We ran r2SCAN ΔSCF on r2SCAN+rVV10 geometries on a surface Cl atom (bonded to Hf; level with the surface's top heavy atom; one of 3 alike) of chlorinated monoclinic HfO2(-111), with 2.3 terminal Cl and 6.9 bridging Cl per nm² (remark: its lab check passed, but had no case like this) and found that its Cl 2p3/2 core-electron binding energy (CEBE) relative to vacuum after calibration to a single measured line is 203.90 eV.
When a Cl atom (bonded to 3 Cu of the surface) of reacted SiHCl3 (split into Cl2HSi (on Cu) and Cl (on Cu)) on adsorbate-free Cu(111) (coverage 1.14 per nm²) is calculated with r2SCAN ΔSCF on r2SCAN+rVV10 geometries (remark: its lab check passed, but had no case like this; other products may be lower), the Cl 2p3/2 BE (vs. EF, one-point calibration to experiment) is 198.22 eV.